crystal	symmetry	system	method	calculated electronic band gap [eV]
NiPd3PtFe5	P4mm	(110) facet, thickness t = 5.6 Å	hybrid DFT (HSE06)	0.00
Cu8Pt	I4/mmm	(001) facet, thickness t = 3.6 Å	hybrid DFT (HSE06)	0.00
LaSnSbO6	P312	(11-20) surface, 8.0 Å film	hybrid DFT (HSE06)	3.88
PtNb8	I4/mmm	(100) facet, thickness t = 9.7 Å	hybrid DFT (HSE06)	0.00